Formula, Space group, Theory, Enthalpy of formation [eV atom⁻¹]
monoclinic Se3 Y2, C2/c, r²SCAN+rVV10, -2.17
Li3ScHfO5, Cm, r2SCAN, -3.10
cubic Bi4 Ca3 Ni3, I-43d, r²SCAN+rVV10, -0.42
Cu3S2, P-421m, r2SCAN, -0.27
rhombohedral Be2 Mg1 O8 P2, R3, HSE06, -2.63
Sc23GeSe24S24, P1, r2SCAN, -1.63
rhombohedral N2 Nb1 Ti1, R-3m, r2SCAN, -1.54
trigonal Hg1 Ir9 Sb2 Sn8, P-3m1, r2SCAN, -0.19
HgIr2S4, Fd-3m, r²SCAN+rVV10, -0.46
CoCuGa2Ge, P3m1, r2SCAN, -0.08
Ge11Si5O32, Cmmm, r2SCAN, -2.13
rosiaite-type PbSb2O6, -, r2SCAN, -1.54
orthorhombic Nb2 O5 Tl1, Pnma, r2SCAN, -2.47
orthorhombic Cm3TaO7, Cmcm, r²SCAN+rVV10, -3.53
triclinic Be8 O33 Se8, P1, r2SCAN, -1.35
trigonal ordered W0.5Mo0.5O3, P3, r²SCAN+U, -2.04